Calculated properties

compound & space group & method & remark & result \\
\hline
low-temperature argyrodite Cu8GeS6 & - & HSE06 & - & calculated band gap 1.87 eV \\
titanium tin oxide (Ti2Sn3O10) & Cmm2, orthorhombic & HSE06 & - & complexity factor of the electrons in HSE06 0.7; electron mass in HSE06, in the lightest direction 1.43 mₑ; electron mass in HSE06, in the heaviest direction 2.44 mₑ; least vertical distance from the electrons' band to the next, near its edge, in HSE06 0.25 eV; assured complexity factor of the electrons in HSE06 0.7; assured density-of-states mass of the electrons in HSE06 1.37 mₑ \\
Ag2SSnTe2 & Cmc21, orthorhombic & HSE06 & - & calculated band gap 0.56 eV \\
chalcopyrite GeMgP2 & - & HSE06+D3 & - & formation energy -0.37 eV per atom \\
Al27As26N & P1, triclinic & HSE06 & - & magnetic moment 0.00 μB per atom \\
TmIn2Sn intermetallic & P4/mmm, tetragonal & r2SCAN & 4f moments left out & magnetic moment 0.00 μB per atom \\
lanthanum tin oxide (La2Sn2O7) & Fd-3m, cubic & the study of doping limits (r2SCAN, against HSE06's band edges) & - & n-type doping limit below the conduction-band bottom 0.11 eV; p-type doping limit above the valence-band top 0.99 eV \\
Fe4GaAl3 intermetallic & P4/mmm, tetragonal & r2SCAN & - & shear modulus 80 GPa; Young's modulus 201 GPa \\
BaGeSi & P213, cubic & r2SCAN & - & density 4.94 g/cm³; energy above competing phases 46 meV/atom; cohesive energy 4.03 eV/atom \\
hafnium zirconium titanium silicide (HfZr4TiSi4) & P4/m, tetragonal & r2SCAN & - & bulk modulus 141 GPa \\
AsGeNi(1 1 0) surface & Pmn21, orthorhombic & RPBE & on (110), next to Ni & barrier to splitting gaseous H2 in RPBE 0.75 eV; transition-state energy for splitting H2 in RPBE 0.75 eV \\
Zn3Mn9O16 & P-4m2 & r2SCAN+U & - & calculated least direct gap 1.39 eV \\